Simulation summary

When the TaZr₃Si₂(110) surface (Fmm2, No. 42) (4.5 Å thick film) is calculated with DFT-PBEsol, the surface energy is 2.23 J/m2. We ran DFT (LDA) on the AlNi₄(001) surface (I4/m, No. 87) (7.1 Å thick film) (remark: doubtful: it includes the strain energy of another functional's geometry) and found that its surface energy is 2.81 J/m2. We ran DFT-r2SCAN on the Cu₉NiPt₂(0001) surface (P3̄m1, No. 164) (18.8 Å thick film) and found that its surface energy is 1.52 J/m2. When the HfSr₂S₄(100) surface (Pbam, No. 55) (18.2 Å thick film) is calculated with r²SCAN+SOC (remark: doubtful: it includes the strain energy of another functional's geometry), the surface energy is 0.91 J/m2. We ran DFT-r2SCAN on the MoZrGe(001) surface (Pnma, No. 62) (8.3 Å thick film) and found that its surface energy is 2.30 J/m2. When the Ru₆ZrHf₅(010) surface (Cmmm, No. 65) (6.8 Å thick film) is calculated with optB88-vdW (remark: doubtful: it includes the strain energy of another functional's geometry), the surface energy is 2.55 J/m2. We ran SevenNet-0 (machine-learned potential) on the (001) surface of Cu2HfS2Se (C2/m) (19.9 Å film) and found that its surface energy is 0.30 J/m2. We ran PET-MAD-S 1.6 (machine-learned potential) on the GaZnZr₄(101) surface (P4/mcc, No. 124) (8.2 Å thick film) and found that its surface energy is 1.80 J/m2. When the (001) surface of Ca2CdO3 (Immm) (15.0 Å film) is calculated with SevenNet-l3i5+D3(BJ) (machine-learned potential), the surface energy is 1.73 J/m2. When the Sn₂BaCs₂S₄(010) surface (C2/m, No. 12) (4.1 Å thick film) is calculated with r²SCAN+SOC (remark: doubtful: it includes the strain energy of another functional's geometry), the surface energy is 0.23 J/m2. We ran DFT-HSE06 on the Y₅SiSe₄(100) surface (I4/m, No. 87) (18.1 Å thick film) (remark: doubtful: it includes the strain energy of another functional's geometry) and found that its surface energy is 0.94 J/m2. We ran DFT-r2SCAN on the Ru₂PuSi₂(100) surface (I4/mmm, No. 139) (8.2 Å thick film) (remark: doubtful: it includes the strain energy of another functional's geometry) and found that its surface energy is 2.27 J/m2. We ran vdW-DF on the CuAgCo₂(100) surface (I4/mmm, No. 139) (3.6 Å thick film) (remark: doubtful: it includes the strain energy of another functional's geometry) and found that its surface energy is 1.31 J/m2. When the AuCsTeSe₂(001) surface (C2/c, No. 15) (10.9 Å thick film) is calculated with PBEsol+D3 (remark: doubtful: it includes the strain energy of another functional's geometry), the surface energy is 0.27 J/m2. We ran WC on the (11-20) surface of SrCuAs (P63/mmc) (6.3 Å film) (remark: doubtful: it includes the strain energy of another functional's geometry) and found that its surface energy is 1.16 J/m2. We ran DFT-r2SCAN on the (11-20) surface of SrAuAg (P-6m2) (4.7 Å film) and found that its surface energy is 0.83 J/m2. When the (010) surface of SrW2O6 (C2/m) (17.6 Å film) is calculated with DFT-PBEsol, the surface energy is 1.00 J/m2. When the manganese mononitride(100) surface (I4/m, No. 87) (11.1 Å thick film) is calculated with DFT-PBEsol, the surface energy is 1.40 J/m2. We ran DFT-HSE06 on the RuSc₄Mg₃(110) surface (P4/mmm, No. 123) (6.8 Å thick film) (remark: doubtful: it includes the strain energy of another functional's geometry) and found that its surface energy is 1.33 J/m2. When the PtTi(001) surface (Pnma, No. 62) (5.4 Å thick film) is calculated with TM (remark: doubtful: it includes the strain energy of another functional's geometry), the surface energy is 2.38 J/m2. We ran DFT-r2SCAN on the (10-10) surface of Zn3S2Te (P63mc) (3.4 Å film) and found that its surface energy is 0.48 J/m2. When the Ga₂Pd₆Sc(010) surface (C2/m, No. 12) (6.7 Å thick film) is calculated with DFT-HSE06 (remark: doubtful: it includes the strain energy of another functional's geometry), the surface energy is 1.18 J/m2. We ran MACE-MPA-0 (machine-learned potential) on the SnScO₂(112̄0) surface (R3̄m, No. 166) (6.4 Å thick film) and found that its surface energy is 0.94 J/m2. We ran PET-MAD-S 1.6 (machine-learned potential) on the BiSr₂I(112̄0) surface (R3̄m, No. 166) (9.7 Å thick film) and found that its surface energy is 0.55 J/m2. When the (010) surface of Sc3SiSe2 (C2/c) (5.7 Å film) is calculated with DFT-r2SCAN, the surface energy is 1.59 J/m2. We ran r²SCAN+SOC on the Ba₄SbBr₅(010) surface (C2/m, No. 12) (9.8 Å thick film) (remark: doubtful: it includes the strain energy of another functional's geometry) and found that its surface energy is 0.36 J/m2. We ran HSE12s on the ZrYGe(100) surface (P4/nmm, No. 129) (16.5 Å thick film) (remark: doubtful: it includes the strain energy of another functional's geometry) and found that its surface energy is 1.61 J/m2. We ran HSEsol on the Zn₄Ni₅Cr(110) surface (P4/mmm, No. 123) (3.6 Å thick film) (remark: doubtful: it includes the strain energy of another functional's geometry) and found that its surface energy is 2.02 J/m2. When the (10-10) surface of TaMnGe (P-62m) (16.7 Å film) is calculated with DFT-PBEsol, the surface energy is 2.73 J/m2. We ran DFT-PBEsol on the (10-10) surface of Y2RuFe3 (P63/mmc) (4.4 Å film) and found that its surface energy is 1.55 J/m2. When the SnRu₆Hf₅(001) surface (Immm, No. 71) (6.8 Å thick film) is calculated with N12 (remark: doubtful: it includes the strain energy of another functional's geometry), the surface energy is 2.76 J/m2. When the (010) surface of ScTi2N3 (Immm) (6.4 Å film) is calculated with DFT-PBEsol, the surface energy is 1.42 J/m2.